Simulation summary

Crystal, Symmetry, System, Theory, Remark, Magnetic moment [μB/atom]
diiron silicide, "P-3m1, trigonal", -, GGA-PBEsol, -, 0.7
TlNiGaF6, P312, "(11-20) surface, 5.2 Å film", HSE, -, 0.2
Mn8CN, "Fm-3m, cubic", -, GGA-PBEsol, doubtful, 0.2
BaCuCrS3, "P2_1/m, monoclinic", -, GGA-PBEsol, -, 0.5
HfNbMnCo, F-43m, "(110) surface, 4.3 Å film", optB88-vdW, -, 0.4
(0001)-oriented Fe2Co3 surface, "R-3m, rhombohedral", 4.0 Å film, GGA-PBEsol, -, 2.2
FeIr2Rh, Pmm2, -, rev-vdW-DF2, not the ground state, 0.5
(0001)-oriented cobalt sesquiselenide surface, "R-3c, rhombohedral", 5.2 Å film, r²SCAN, -, 0.6